Computed values

[DFT-r2SCAN] orthorhombic Ca₅LaTl₆ (space group Cmmm): formation energy = -0.5 eV/atom
[DFT-r2SCAN] hexagonal Zr₅InSi₃ (space group P6₃/mcm): shear modulus = 46.8 GPa, Young's modulus = 125 GPa, Poisson ratio = 0.33, density = 6.29 g/cm³, hydrostatic bulk modulus = 125 GPa, universal anisotropy index = 0.33
[DFT-r2SCAN] monoclinic ZrNb₃Mn₈ (space group Cm): mean Bader charge (Zr) = 1.30 e, mean Bader charge (Nb) = 0.56 e, mean Bader charge (Mn) = -0.37 e
[r2SCAN+rVV10] La5SbS4 (space group I4/mmm): formation energy = -2.2 eV/atom
[DFT-r2SCAN] tetragonal Ba₃In₂O₅Te (space group P4/mmm): electron mass (in the ab plane) = 0.23 m_e, electron mass (along c) = 0.19 m_e
[DFT-r2SCAN] orthorhombic Cu₂O (space group Cmcm): energy above hull = 120 meV/atom, cohesive energy = 3.94 eV/atom, density = 6.06 g/cm³ [observed: Cu2O (Pn-3m): cohesive energy 1094.4 kJ/mol (standard enthalpy of atomisation at 298 K), density 6 g/cm³ (293 to 298 K)]
[DFT-r2SCAN] tetragonal Ti₂Mn₂RhIrAl₂ (space group P4̄m2): plasma frequency = 0.91 eV, rms Fermi velocity = 1.43 ×10⁵ m/s, resistivity times mean free path = 102 ×10⁻¹⁶ Ω m², lowest plasma frequency = 0.80 eV, highest plasma frequency = 1.09 eV, resistivity times mean free path along best axis = 75.3 ×10⁻¹⁶ Ω m²
[DFT-HSE06] rhombohedral CuCrF₆ (space group R3̄): calculated least direct gap = 1.75 eV